DFT results

We ran ωB97X-D3(BJ) on the transition state for the gas-phase addition reaction MoO₂F₂ + SiH₄ → Mo(SiH₃O)(OH)F₂ (singlet PES) and found that its breaking H–Si bond length is 1.77 angstrom, its Mayer bond order of the scissile hydrogen–silicon bond is 0.45, its d(H–O) of the forming bond is 1.27 angstrom, its Mayer bond order of the incipient H···O bond is 0.42, its d(Si–O) of the forming bond is 1.99 angstrom and its Mayer bond order of the incipient Si···O bond is 0.56.
When the gas-phase addition MoO2Cl2 + SiH4 → Mo(SiH3O)(OH)Cl2 is calculated with ωB97X-D3(BJ), the hydrogen–silicon distance across the broken bond in the product is 4.83 angstrom, the H–Si Mayer bond order in the product (broken bond) is 0.00, the d(H–O) of the new bond in the product is 0.97 angstrom, the Mayer bond order of the new H-O bond in the product is 0.93, the d(Si–O) of the new bond in the product is 1.67 angstrom and the Mayer bond order of the new Si-O bond in the product is 0.99.
When the gas-phase reaction HCl + Si(OH)3(Si(OH)3) → SiH(OH)3 + SiCl(OH)3 (second reactant: a molecular model of an oxygen vacancy, which is an Si-Si bond; surface modeled: silica) is calculated with ωB97X-D3(BJ), the r(H–Si) for the bond formed in the first product is 1.48 angstrom, the Mayer's bond order for the new hydrogen-silicon bond in the first-listed product is 0.96, the r(Si–Cl) for the bond formed in the second product is 2.06 angstrom, the MBO of the newly formed Si–Cl bond in product 2 is 1.13 and the Hirshfeld charge of the silicon atom in the second product is 0.52 e.
We ran ωB97X-D3(BJ) on the transition state for the gas-phase addition reaction MoO₂Br₂ + SiH₄ → Mo(SiH₃O)(OH)Br₂ (singlet PES) and found that its breaking H–Si bond length is 1.79 angstrom, its Mayer bond order of the scissile hydrogen–silicon bond is 0.43, its d(H–O) of the forming bond is 1.25 angstrom, its Mayer bond order of the incipient H···O bond is 0.45, its d(Si–O) of the forming bond is 1.98 angstrom and its Mayer bond order of the incipient Si···O bond is 0.58.
When the transition state of the gas-phase reaction MoOF4 + SiH(OSiH3)3 → Mo(Si(OSiH3)3)(OH)F4 (singlet path; second reactant: a molecular model of a hydride; surface modeled: silica) is calculated with ωB97X-D3(BJ), the breaking H–Si bond length is 1.94 angstrom, the Mayer bond order of the scissile hydrogen–silicon bond is 0.19, the d(Mo–Si) of the forming bond is 2.73 angstrom, the Mayer bond order of the incipient Mo···Si bond is 0.65, the d(H–O) of the forming bond is 1.25 angstrom and the Mayer bond order of the incipient H···O bond is 0.41.
We ran ωB97X-D3(BJ) on the transition state of the gas-phase reaction RuO4 + SiH(OSiH3)3 → RuO2(OSi(OSiH3)3)(OH) (singlet path; second reactant: a molecular model of a hydride; surface modeled: silica) and found that its breaking H–Si bond length is 1.56 angstrom, its Mayer bond order of the scissile hydrogen–silicon bond is 0.68, its d(H–O) of the forming bond is 1.59 angstrom, its Mayer bond order of the incipient H···O bond is 0.17, its d(Si–O) of the forming bond is 2.35 angstrom and its Mayer bond order of the incipient Si···O bond is 0.26.
When the gas-phase reaction Mo(cyclo[CH2CHCHCHCHCHCH])(CO)2 + SiH(OSiH3)3 → MoH(cyclo[CH2CHCHCHCHCHCH])(Si(OSiH3)3)(CO)2 (second reactant: a molecular model of a hydride; surface modeled: silica) is calculated with ωB97X-D3(BJ) (remark: the bond is only partly broken in the product), the hydrogen–silicon distance across the broken bond in the product is 1.77 angstrom, the H–Si Mayer bond order in the product (broken bond) is 0.39, the d(Mo–H) of the new bond in the product is 1.73 angstrom, the Mayer bond order of the new Mo-H bond in the product is 0.53, the d(Mo–Si) of the new bond in the product is 2.46 angstrom and the Mayer bond order of the new Mo-Si bond in the product is 0.69.
We ran ωB97X-D3(BJ) on the transition state for the gas-phase addition reaction OsO₄ + SiH₄ → OsO₂(SiH₃O)(OH) (singlet PES) and found that its breaking H–Si bond length is 1.63 angstrom, its Mayer bond order of the scissile hydrogen–silicon bond is 0.62, its d(H–O) of the forming bond is 1.44 angstrom, its Mayer bond order of the incipient H···O bond is 0.26, its d(Si–O) of the forming bond is 2.27 angstrom and its Mayer bond order of the incipient Si···O bond is 0.33.